Computed values

crystal	symmetry	functional	atomic volume [Å³ per atom]
ErAgSi	P-62m	MACE-MPA-0 (machine-learned potential)	20